formula & symmetry & case & method & theoretical smallest direct gap [eV] & experimental value \\
\hline
rhombohedral CaF$_{2}$HfO$_{2}$ & R3m, No. 160 & - & GGA-PBE & 4.637 & - \\
ZnAl2Se4 & I-4 & -2% uniaxial strain along [001] & HSE06@PBE & 3.002 & unstrained ZnAl2Se4 (I-4): band gap 3.5 eV (single crystal, 298 K) \\